Calculated properties

(2×1)-reconstructed Si(100) surface with each dimer atom capped by one H, surface Si atom (bonded to 3 Si, and to V of the adsorbate; 0.1 Å below the adsorbate-free surface's top heavy atom) beside the adsorbed product of the step Si-H* + VOCl3 → Si-VOCl2* + HCl, θ = 0.85 nm⁻² / PBEsol ΔSCF on r²SCAN+rVV10 geometries (remark: its lab check passed, but had no case like this; the product may have lower forms) / Si 2p3/2 BE (vs. E_vac of the adsorbate-free surface, one-point calibration to experiment): 104.00 eV / Si 2p3/2 BE shift from the substrate signal: 0.01 eV
bare β-Ga2O3(010), Si atom (bonded to 2 N and 2 C) of intact adsorbed SiMe2(NMe2)2, coverage 0.73 per nm² / r²SCAN ΔSCF on r²SCAN+rVV10 geometries (remark: its lab check passed, but had no case like this; the surface is metastable, as it has a lower form; at best metastable, as a reacted form is lower) / Si 2p3/2 BE (vs. E_vac of the adsorbate-free surface, one-point calibration to experiment): 108.06 eV
TaN(100) (cubic, clean, distorted), Si atom (bonded to 3 H and Si, and to N of the surface) of intact adsorbed Si2H6, θ = 0.65 nm⁻² / r²SCAN ΔSCF on r²SCAN+rVV10 geometries (remark: its lab check passed, but had no case like this; the thin slab distorts; the surface is metastable, as it has a lower form; the slab is probably too thin, so it may be 0.4 eV off; at best metastable, as a reacted form is lower) / Si 2p3/2 binding energy (referenced to the Fermi level, calibrated to one measured line): 101.28 eV
dried amorphous SiO2, with strained, exposed Si and 1.4 free OH per nm², surface Si atom (bonded to 4 O, and to N of the adsorbate; 1.4 Å below the adsorbate-free surface's top heavy atom) beside intact adsorbed Zr(NMe2)4, coverage 0.69 per nm² / HSE06 ΔSCF on r²SCAN+rVV10 geometries (remark: its lab check passed, but had no case like this; one small patch, and a learned potential made the glass; the surface is metastable, as it has a lower form) / Si 2p3/2 BE (vs. E_vac of the adsorbate-free surface, one-point calibration to experiment): 109.06 eV / Si 2p3/2 BE shift from the substrate signal: 0.21 eV
bare Si0.5Ge0.5(100), with buckled dimers (p(2×2)), Si atom (bonded to 2 N and 2 C) of intact adsorbed SiMe2(NMe2)2, coverage 0.82 per nm² / r²SCAN ΔSCF on r²SCAN+rVV10 geometries (remark: its lab check passed, but had no case like this; one random arrangement of the alloy; at best metastable, as a reacted form is lower) / Si 2p3/2 BE (vs. E_vac of the adsorbate-free surface, one-point calibration to experiment): 106.79 eV / Si 2p3/2 BE shift from the substrate signal: 2.58 eV / Si 2p3/2 initial-state shift vs. the substrate line: 0.92 eV / final-state (screening) contribution to the Si 2p3/2 binding energy shift from the substrate line: 1.66 eV
bare Cu(111), Si atom (bonded to 3 N and C) of intact adsorbed SiMe(NMe2)3, coverage 1.14 per nm² / r²SCAN ΔSCF on r²SCAN+rVV10 geometries (remark: its lab check passed, but had no case like this; the hole is probably overscreened in this small cell) / Si 2p3/2 binding energy (referenced to the Fermi level, calibrated to one measured line): 102.08 eV
hydroxylated α-Al2O3(0001) termination with 15.3 μ-OH/nm², Si atom (in a molecule with no bond to the surface; bonded to H and 3 N) of intact adsorbed SiH(NMe2)3, θ = 0.73 nm⁻² / PBEsol ΔSCF on r²SCAN+rVV10 geometries (remark: its lab check passed, but had no case like this) / Si 2p3/2 BE (vs. E_vac of the adsorbate-free surface, one-point calibration to experiment): 105.28 eV
bare C54-TiSi2(001), surface Si atom (bonded to 2 Si and 4 Ti, and to B of the adsorbate; level with the adsorbate-free surface's top heavy atom) beside intact adsorbed BH3, coverage 0.64 per nm² / r²SCAN ΔSCF on r²SCAN+rVV10 geometries (remark: its lab check passed, but had no case like this; the thin slab distorts; the surface is metastable, as it has a lower form; a bond of the surface opens) / Si 2p3/2 binding energy (referenced to the Fermi level, calibrated to one measured line): 99.01 eV / Si 2p3/2 BE shift from the substrate signal: 0.04 eV / Si 2p3/2 initial-state shift vs. the substrate line: 0.02 eV / final-state (screening) contribution to the Si 2p3/2 binding energy shift from the substrate line: 0.02 eV
bare β-Si3N4(0001), surface Si atom (bonded to 3 N, and to C of the adsorbate; 0.3 Å below the adsorbate-free surface's top heavy atom) beside intact adsorbed SiMe4, coverage 0.67 per nm² / r²SCAN ΔSCF on r²SCAN+rVV10 geometries (remark: its lab check passed, but had no case like this; the surface is metastable, as it has a lower form; at best metastable, as a reacted form is lower) / Si 2p3/2 BE (vs. E_vac of the adsorbate-free surface, one-point calibration to experiment): 106.83 eV / Si 2p3/2 BE shift from the substrate signal: 0.02 eV / Si 2p3/2 initial-state shift vs. the substrate line: 0.17 eV / final-state (screening) contribution to the Si 2p3/2 binding energy shift from the substrate line: -0.15 eV
bare hexagonal La2O3(0001), Si atom (in Cl2HSi; bonded to H and 2 Cl, and to O of the surface) of reacted SiHCl3 (split into Cl2HSi (on La and O) and Cl (on La)), coverage 0.83 per nm² / PBEsol ΔSCF on r²SCAN+rVV10 geometries (remark: its lab check passed, but had no case like this; other products may be lower; a little less sure, as it converged slowly) / Si 2p3/2 BE (vs. E_vac of the adsorbate-free surface, one-point calibration to experiment): 107.10 eV